Calculated properties

[HISS] β-silicon carbide, Co-for-Si substitution (CoSi), net spin 1 μB at charge 0 and 2 μB at charge -1, in a metastable form at charge -1 (remark: such barriers missed their lab check, and real ones can be far lower): E_b (Marcus), electron capture, q = 0 = 0.64 eV, Marcus hole-capture barrier, q = -1 = 0.95 eV
[DFT-r2SCAN] amorphous GaZnO_x (Ga/Zn = 1/2), Ga atom (bonded to 5 O; 2.94 Å from the defect) at interstitial H (charge -1; as a hydroxyl; nearest metals Zn at 2.4 Å, Zn at 2.4 Å, Zn at 2.4 Å, Zn at 2.7 Å and Ga at 2.9 Å) (remark: not checked against measurements; a learned potential made the glass; it may ionize in a larger cell; metals trap two of the electrons, and in HSE06 such forms are almost never as stable as charge +1; includes a lasting rearrangement of the glass; without the cell's charged background, about 0.2 eV higher per unit of positive charge; with the core hole its sign may differ): initial-state Ga 1s core-level shift (CLS) from the mean Ga binding energy in the defect-free film = -0.04 eV, initial-state Ga 1s core-level binding energy shift relative to the same atom in the defect-free structure = 0.13 eV
[harmonic transition-state theory on r²SCAN+rVV10//rev-vdW-DF2] HCOOH(ads) → COOH(ads) + H(ads) on Mo(321) at a PhEt precoverage of 1.2 nm⁻², 1.67 nm² cell, PhEt: ethylbenzene (remark: the same calculation in rev-vdW-DF2 missed its lab check on clean surfaces' barriers; any barrier to entering the layer is left out): log10 of the reactive sticking probability at 300 °C, assuming no blocking by the layer = 0.0
[PBE0-D3(BJ)/SMD//B3LYP-D4] aqueous silicon–hydrogen bond oxidation in the Si(GeH3)(SiH3)2–H cluster model of SiGe with H2O2 as the oxidant, 3 further explicit waters, etchant at 1 mol/L, multistep oxidation (remark: this method missed its lab check): Gibbs free energy of association of the separated reactants into the reactant complex at 25 °C = 30.3 kJ/mol, G_rel of the intermediate (adduct, 25 °C, separated reactants as reference) = 100.0 kJ/mol, relative Gibbs energy of TS2 at 25 °C (forming H–O, breaking Si–H and O–O, separated reactants = 0) = 131.7 kJ/mol, G(product complex) − G(separated reactants) at 25 °C = -378.6 kJ/mol
[r²SCAN with HSE06 band edges] InAl3P4 [P-43m], interstitial Mg, an ordered alloy, in the growth that favours it most, with chemical potentials relative to the elements of -0.87 eV for Mg (remark: a lower state may be missing; not checked against measurements): defect formation energy at the valence band maximum (q = +2) = -0.49 eV, defect formation energy at the valence band maximum (q = +1) = 1.71 eV, E_form (E_F at midgap) = 1.91 eV
[HSE06 on r²SCAN geometries] amorphous In-Ga oxide (In:Ga = 2:1), O atom (bonded to 3 In and 1 Ga; 3.52 Å from the defect) at interstitial H (charge -1; as a hydroxyl; nearest metals Ga at 2.5 Å, In at 2.7 Å, In at 2.8 Å, In at 3.0 Å and In at 3.1 Å) (remark: such values missed their lab check; a learned potential made the glass; it may ionize in a larger cell; metals trap two of the electrons, and in HSE06 such forms are almost never as stable as charge +1; includes a lasting rearrangement of the glass): electric quadrupole coupling constant C_Q of the O-17 nucleus = -3.50 MHz
[r²SCAN+rVV10] AlN (wurtzite), Ca content 25% and Ge content 25% of cation sites, stress-free, one quasi-random Al24Ca12Ge12N48 cell, uniform polarization reversal through the layered hexagonal structure: mean anion displacement relative to the cations = 1.182 Å, Z* of an anion averaged over its travel = -3.03 e
[PBEsol ΔSCF on r²SCAN+rVV10 geometries] bare β-Si3N4 (0001) surface, F atom (bonded to Si of the surface; one of 3 alike) of reacted octafluorocyclobutane (split into C4F5 (on N and Si) and 3 × F (on Si)), coverage 0.67 per nm² (remark: not checked against measurements; the surface is metastable, as it has a lower form; other products may be lower): F 1s XPS chemical shift referenced to the F atom bonded to C in the free C4F8 molecule = -3.50 eV
[r²SCAN+rVV10//rev-vdW-DF2] C2H5_ads on iridium (100) (remark: the same calculation in rev-vdW-DF2 missed its lab check): ΔE_f [CH4(g)/H2(g) reference] = 0.60 eV
[r²SCAN ΔSCF] amorphous GaZnO_x (Ga/Zn = 1/1), O atom (neighbours Ga at 1.84 Å (which has 4 O), Zn at 1.99 Å (3 O), Ga at 2.17 Å (5 O), Zn at 2.24 Å (3 O); 2.89 Å from the defect) at an O vacancy holding one H (charge -1; as H on metal; the missing O was bonded to 1 Ga and 2 Zn; nearest metals Ga at 1.7 Å, Zn at 2.0 Å, Zn at 2.3 Å, Zn at 2.8 Å and Ga at 3.6 Å) (remark: not checked against measurements; a learned potential made the glass; it may ionize in a larger cell; metals trap two of the electrons; without the cell's charged background, about 0.2 eV higher per unit of positive charge): O 1s core-level binding energy shift relative to the O average in the defect-free film = -0.18 eV
[HISS] wurtzite aluminum nitride [P63mc, hexagonal], P-for-N substitution (PN), net spin 0 μB at charge +4 and 1 μB at charge +3 (remark: it has rearranged away from the named sites; the same atoms are lower as another defect; a lower electronic state was found; an unsure charge correction; one vibration describes it poorly; such values missed their lab check): Huang-Rhys parameter for charge state +4, from the relaxed geometry of charge state +3 = 29, effective mode energy in charge state +4, one-dimensional +4/+3 configuration coordinate = 52 meV, Huang-Rhys parameter for charge state +3, from the relaxed geometry of charge state +4 = 70, effective mode energy in charge state +3, one-dimensional +4/+3 configuration coordinate = 39 meV, emission linewidth at 0 K for electron capture by the +4 charge state = 0.54 eV
[DFT-r2SCAN] amorphous InGaO_x (In/Ga = 3/1), O atom (bonded to 1 In and 2 Ga at 1.83 to 2.09 Å), defect-free, quenched sample 7 (remark: such values missed their lab check; a learned potential made the glass): electric quadrupole coupling constant C_Q of the O-17 nucleus = 5.09 MHz, asymmetry parameter of the nuclear quadrupole interaction = 0.20
[G0W0@ωB97X-D3(BJ)//ωB97X-D3(BJ)] gaseous PtOF, name: fluorooxoplatinum (remark: not checked against measurements; a ground state's spin is unsure): E_B of occupied level 7 (numbered from the HOMO, degenerate levels grouped) = 14.3 eV, E_B of occupied level 8 (numbered from the HOMO, degenerate levels grouped) = 14.7 eV, E_B of occupied level 9 (numbered from the HOMO, degenerate levels grouped) = 16.3 eV, E_B of occupied level 10 (numbered from the HOMO, degenerate levels grouped) = 16.4 eV, E_B of occupied level 11 (numbered from the HOMO, degenerate levels grouped) = 17.3 eV, E_B of occupied level 12 (numbered from the HOMO, degenerate levels grouped) = 28.8 eV
[r²SCAN on HSE06 geometries] α-aluminium oxide, N–Hf defect pair (NO–HfAl), charge -1, spin 1/2, about C1 symmetry, nucleus: O with 3 Al at 1.81 to 2.05 Å and 1 Hf at 2.21 Å, 2.21 Å from the atom with the most spin (remark: the sign means little, as η is near 1): ¹⁷O quadrupole coupling constant = 2.30 MHz
[PBEsol ΔSCF on r²SCAN+rVV10 geometries] (0001) face of ruthenium with 25% of its hcp hollows filled by oxygen in a 2×2 superstructure, surface Ru atom (bonded to O and 9 Ru, and to Zn of the adsorbate; 1.1 Å below the adsorbate-free surface's top heavy atom; one of 2 alike) beside reacted ZnEt2 (split into C2H5Zn (on Ru) and C2H5 (on Ru)), coverage 0.57 per nm² (remark: its lab check passed, but had no case like this; other products may be lower): binding energy of the Ru 3d5/2 photoemission line (zero at the Fermi level, calibrated using one measured line) = 280.00 eV, Ru 3d5/2 core-level shift with respect to the substrate line = 0.01 eV
[CCSD(T)//PBE0-D3(BJ)] gas-phase reaction RhF6 → RhF4 + F2 (remark: not checked against measurements; the program warned about an electronic state; a large T1 diagnostic): molar reaction enthalpy at 298 K = 155.5 kJ/mol
[G0W0@ωB97X-D3(BJ)//ωB97X-D3(BJ)] gaseous GaH3(thf), name: trihydrido(tetrahydrofuran)gallium: E_B of occupied level 1 (numbered from the HOMO, degenerate levels grouped) = 10.1 eV
[r²SCAN+rVV10] free-standing (-111) slab of monoclinic (P21/c) Hf0.5Zr0.5O2 with 6 cation layers, Hf and Zr in alternate planes, with 2 H2O taken up on each face, doped with 2 La for Hf and 1 O vacancy per 44 Å² cell, dopants in the middle layers (remark: not checked against measurements): ⟨ECoN⟩ of La = 6.6, average La bond length = 2.407 Å, average Bader charge of La = 2.12 e, d_min(La–La) = 3.64 Å, nearest oxygen vacancy–lanthanum distance = 1.63 Å, mean change of the bond vectors well away from the dopants = 0.06 Å
[ωB97M-V/SMD//B3LYP-D4] the intermediate in the aqueous cleavage of the Mo-N bond of MoO2(OH)-NHMoO2OH (a cluster model of the oxidised surface of a nitride of Mo) by HCl, 3 further explicit waters, etchant at 1 mol/L, its parts already together, a path on which the metal first binds the new group; at this point: with the bond whole and a new group other than water on the metal: Mo–N(leaving group) Wiberg bond index = 0.48, intrinsic atomic orbital partial charge on the central molybdenum atom = 1.73 e, intrinsic atomic orbital (IAO) charge of the departing nitrogen = -0.92 e, Wiberg bond order of the new Mo–Cl bond = 0.67
[RPBE on r²SCAN+rVV10 geometries] a shorted capacitor of polar (Pca21) Hf0.5Zr0.5O2 (001) between W(110) electrodes, 8 cation planes thick, ordered alloy, bcc W strained to fit the film, abrupt single-domain model, polarization counted from cubic fluorite, with Sc in place of all the outermost cations and 1/2 O removed for each outermost cation at its top interface (remark: not checked against measurements; such voltages were far off in lab checks, mostly with the wrong sign): built-in bias from the top-minus-bottom electron barrier difference at zero electric displacement = -0.10 V
[HISS] regular Hf–O bond near the HfO2/Si(001) interface, 1.7 Å into the amorphous HfO2 from interface 1, the upper (001) face of Si against HfO2, total charge 0, reaction: among the atoms of Hf-O + HF, a step that breaks Si-O, O-Hf, O-H and Hf-F and forms Si-F, O-H and O-Hf (remark: one path at one site in one model; not checked against measurements): initial-state energy, E_IS, with the lone neutral site and HF in the gas phase as the energy zero = -0.75 eV, final-state energy on the reaction path, measured from the unreacted neutral site and isolated HF = 0.78 eV
[G0W0@ωB97X-D3(BJ)//ωB97X-D3(BJ)] gaseous Ta(NtBu)H2, name: (tert-butylimido)dihydridotantalum (remark: not checked against measurements): E_B of occupied level 13 (numbered from the HOMO, degenerate levels grouped) = 22.3 eV, E_B of occupied level 14 (numbered from the HOMO, degenerate levels grouped) = 22.8 eV, E_B of occupied level 15 (numbered from the HOMO, degenerate levels grouped) = 26.6 eV
[r²SCAN+rVV10] one Li atom on free-standing pristine monolayer WSe2 in the 1H phase, under 6% biaxial tension (remark: not checked against measurements): E_b for penetration through the sheet, from the landing site = 2.20 eV
[DFT-PBEsol] amorphous InGaZnO4 surface carrying 6.9 × 10¹⁴ OH/cm², band of the bend of OH bonded to Al and Zn (mixed with the bend of OH bonded to two Zn; the higher in wavenumber of 2 such; one mode per cell) at the reacting site after the step O-AlCl2* + H2O → O-AlCl(OH)* + HCl (earlier: AlCl3 monomer binds at O-H and loses Cl as HCl), 1.2 nm² cell (remark: not checked against measurements; one small patch, and a learned potential made the glass; the product may have lower forms): infrared intensity per cell for polarization perpendicular to the surface = 23 km/mol
[DFT-r2SCAN] a-InGaZnO (In:Ga:Zn = 3:2:1), In atom (bonded to 5 O; to 6 O without the defect; 3.89 Å from the defect) at an O vacancy with one H 2.8 Å away (charge -1; as H on metal; the missing O was bonded to 4 In; the metals nearest to the vacant site are In at 1.7 Å, In at 2.0 Å, In at 2.2 Å, In at 2.4 Å and Ga at 3.4 Å) (remark: such values missed their lab check, which had only other elements; a learned potential made the glass; it may ionize in a larger cell; metals trap two of the electrons, and in HSE06 such forms are almost never as stable as charge +1): ¹¹⁵In quadrupolar coupling constant C_Q = 282 MHz, asymmetry parameter of the nuclear quadrupole interaction = 0.20
[r²SCAN+rVV10] rhombohedral molybdenum(IV) sulfide, Bi-for-Mo substitution (BiMo): nearest-neighbour Bi–S distance, charge state 0 = 2.62 Å, Bi dopant offset from the lattice site at q = 0 = 0.04 Å, nearest-neighbour Bi–S distance, charge state -1 = 2.62 Å, Bi dopant offset from the lattice site at q = -1 = 0.02 Å, nearest-neighbour Bi–S distance, charge state -2 = 2.64 Å, Bi dopant offset from the lattice site at q = -2 = 0.02 Å
[optB88-vdW//rev-vdW-DF2] reaction Al(C2H5)2(EtCp)* → Al(C2H5)(EtCp)* + C2H5* on Al-terminated Ni2Al3(10-11) (remark: the same calculation in rev-vdW-DF2 missed its lab check; an adsorbate's ring lies on the surface, and has nearly left its metal): forward activation barrier from the adsorbed reactant = 0.76 eV
[rev-vdW-DF2//r²SCAN+rVV10] initially bare α-quartz SiO2(0001), closed by siloxane bridges, after replacing 2.8 O per nm² by S, 1.44 nm² cell: ΔV_vac relative to the unmodified surface, referenced to the bulk-like potential in the slab interior = -0.13 eV
[DFT-r2SCAN] amorphous Ga2O3, O atom (bonded to 3 Ga; 3.91 Å from the defect) at interstitial H (charge -1; as a hydroxyl; nearest metals Ga at 2.4 Å, Ga at 2.5 Å, Ga at 2.8 Å, Ga at 3.0 Å and Ga at 3.0 Å) (remark: such values missed their lab check; a learned potential made the glass; metals trap two of the electrons; includes a lasting rearrangement of the glass): electric quadrupole coupling constant C_Q of the O-17 nucleus = 6.05 MHz, asymmetry parameter of the nuclear quadrupole interaction = 0.48
[DFT-r2SCAN] near-interface V_Ga-H defect in a pseudomorphic Al0.25Ga0.75N/GaN(0001) heterostructure, 4.2 Å into the Al0.25Ga0.75N from interface 1, the Ga face, (0001), of GaN against Al0.25Ga0.75N (remark: one site in one model; one charge is only metastable; the defect moves or rebonds away from this site; a broken-symmetry spin state; the same calculation in HSE06 missed its lab check): (+4/+1) charge transition level above the VBM of GaN = -0.17 eV, (+2/+1) charge transition level above the VBM of GaN = -1.18 eV
[HISS] O vacancy complexed with added hydrogen near the interface of a Si4O5N2 film with its Si(001) substrate, 1.5 Å into the amorphous Si4O5N2 from interface 1 (remark: one site in one model; the passivant doesn't stay bonded at the defect; not checked against measurements): binding energy relative to an isolated H atom with the Fermi level at the Si valence band maximum (positive = bound) = 2.70 eV, binding energy relative to an isolated H atom with the Fermi level at Si midgap (positive = bound) = 1.99 eV, H binding energy with respect to the isolated atom, Fermi energy at the conduction-band edge of Si (positive if binding is favourable) = 2.32 eV
[DFT-r2SCAN] cubic zinc(II) selenide, vacancy–vacancy defect pair (VSe–VSe), in its lowest form at each charge (remark: not checked against measurements): minimum principal component of the elastic dipole tensor for q = 0 (positive = expansive) = -12.7 eV, median of the three elastic dipole tensor eigenvalues for the defect with charge 0 (positive when the crystal tends to expand) = -9.6 eV, elastic dipole tensor, max. principal value (q = 0, > 0 for expansion) = -5.9 eV